Computed values

Q: What does r²SCAN give for the (110) surface plane of CaMg4La5 (space group P4/mmm) (film thickness 8.3 Å)?
A: The E_surf is 0.78 J m⁻².

Q: What does r²SCAN give for the (001) surface plane of Sc8Ta (space group I4/mmm) (film thickness 9.0 Å)?
A: The E_surf is 1.23 J m⁻².

Task: estimate the LDA result for the (010) surface plane of SnSi6C (space group Cm) (film thickness 3.6 Å) (remark: doubtful: it includes the strain energy of another functional's geometry).
Answer: E_surf 1.00 J m⁻²

Task: estimate the PBEsol result for the (100) surface plane of Zr2IrPtSi2 (space group Pmn21) (film thickness 7.8 Å).
Answer: E_surf 2.61 J m⁻²

Task: estimate the r²SCAN+SOC result for the (11-20) surface of AuInSb (space group P3m1) (10.1 Å film) (remark: doubtful: it includes the strain energy of another functional's geometry).
Answer: E_surf 0.61 J m⁻²

Task: estimate the r²SCAN result for the (010) surface plane of ordered Sc0.2In0.8N (space group Cm) (film thickness 7.0 Å).
Answer: E_surf 1.55 J m⁻²

Q: What does EAM (force field) give for the (100) surface plane of FeNi6 (space group I4/mmm) (film thickness 4.9 Å)?
A: The E_surf is 2.01 J m⁻².

Q: What does PBEsol give for the (10-10) surface plane of Co7Ni2 (space group P-31m) (film thickness 11.0 Å)?
A: The E_surf is 2.87 J m⁻².

Task: estimate the LDA result for the (111) surface plane of delta-titanium dihydride (film thickness 15.2 Å) (remark: doubtful: it includes the strain energy of another functional's geometry).
Answer: E_surf 1.79 J m⁻²

Task: estimate the r²SCAN result for the (100) surface of WPd2 (space group Immm) (4.1 Å film).
Answer: E_surf 2.46 J m⁻²

Task: estimate the HSE06 result for the (11-20) surface plane of Na2Li2CaBi2 (space group R-3m) (film thickness 9.9 Å).
Answer: E_surf 0.44 J m⁻²

Q: What does LDA+U give for the (0001) surface plane of americium(III) chloride (space group P63/m) (film thickness 6.2 Å)?
A: The E_surf is 0.58 J m⁻².

Q: What does vdW-DF-cx give for the (010) surface plane of Rb5H3Cl2 (space group C2/m) (film thickness 4.3 Å) (remark: doubtful: it includes the strain energy of another functional's geometry)?
A: The E_surf is 0.27 J m⁻².

Task: estimate the PET-OMAD-S (machine-learned potential) result for the (010) surface plane of Zr2Ru3PdSi3 (space group Amm2) (film thickness 21.7 Å).
Answer: E_surf 2.48 J m⁻²

Task: estimate the r²SCAN result for the (11-20) surface plane of TaWCN (space group P-6m2) (film thickness 4.4 Å).
Answer: E_surf 3.45 J m⁻²

Task: estimate the PBEsol result for the (100) surface plane of ordered CdS0.2Se0.8 (space group I-4) (film thickness 14.3 Å).
Answer: E_surf 0.63 J m⁻²

Task: estimate the r²SCAN+D3(BJ)-ATM result for the (010) surface of Ta2Ti3C5 (space group Immm) (8.7 Å film).
Answer: E_surf 1.98 J m⁻²

Q: What does HSE06 give for the (100) surface plane of ordered Zr0.5Ti0.5O2 (space group P-421m) (film thickness 9.4 Å) (remark: doubtful: it includes the strain energy of another functional's geometry)?
A: The E_surf is 0.91 J m⁻².

Q: What does PBEsol give for the (110) surface plane of lead diselenide (space group Pa-3) (film thickness 7.6 Å)?
A: The E_surf is 0.34 J m⁻².

Q: What does PET-OMat-S (machine-learned potential) give for the (001) surface of PuB12 (space group Fm-3m) (3.7 Å film)?
A: The E_surf is 3.19 J m⁻².

Task: estimate the optB88-vdW result for the (001) surface plane of NbSn (space group Cmcm) (film thickness 11.1 Å) (remark: doubtful: it includes the strain energy of another functional's geometry).
Answer: E_surf 1.88 J m⁻²

Q: What does PET-OMat-S (machine-learned potential) give for the (001) surface plane of Zr2VTe4 (space group C2/m) (film thickness 12.1 Å)?
A: The E_surf is 0.97 J m⁻².

Q: What does GAM give for the (110) surface plane of Ti8C3N2 (space group C2/m) (film thickness 15.4 Å) (remark: doubtful: it includes the strain energy of another functional's geometry)?
A: The E_surf is 2.34 J m⁻².

Q: What does WC give for the (11-20) surface plane of LuLaO2 (space group R-3m) (film thickness 10.1 Å) (remark: doubtful: it includes the strain energy of another functional's geometry)?
A: The E_surf is 1.69 J m⁻².

Q: What does HSE06 give for the (11-20) surface plane of Ta4Al2CN (space group P-3m1) (film thickness 6.0 Å) (remark: doubtful: it includes the strain energy of another functional's geometry)?
A: The E_surf is 2.72 J m⁻².

Q: What does PET-OMat-S (machine-learned potential) give for the (100) surface of Ag2GeSSe2 (space group Cmc21) (12.1 Å film)?
A: The E_surf is 0.07 J m⁻².

Q: What does optB88-vdW give for the (001) surface plane of RuAsTe (space group P21/c) (film thickness 5.9 Å) (remark: doubtful: it includes the strain energy of another functional's geometry)?
A: The E_surf is 1.14 J m⁻².

Task: estimate the HSE12s result for the (110) surface plane of ScZrP2 (space group P4/mmm) (film thickness 5.2 Å) (remark: doubtful: it includes the strain energy of another functional's geometry).
Answer: E_surf 0.86 J m⁻²

Q: What does HISS+SOC give for the (010) surface plane of ordered PbS0.75Se0.25 (space group P21/m) (film thickness 10.5 Å) (remark: doubtful: it includes the strain energy of another functional's geometry)?
A: The E_surf is 0.30 J m⁻².

Task: estimate the r²SCAN+SOC result for the (110) surface plane of NbW5Mo4 (space group P4/mmm) (film thickness 8.9 Å).
Answer: E_surf 3.22 J m⁻²

Task: estimate the HSE06 result for the (100) surface plane of Hf2AgZn2 (space group P4/mbm) (film thickness 10.0 Å) (remark: doubtful: it includes the strain energy of another functional's geometry).
Answer: E_surf 1.98 J m⁻²

Q: What does HSE06 give for the (110) surface plane of LiTaCoAl (space group F-43m) (film thickness 12.5 Å) (remark: doubtful: it includes the strain energy of another functional's geometry)?
A: The E_surf is 2.44 J m⁻².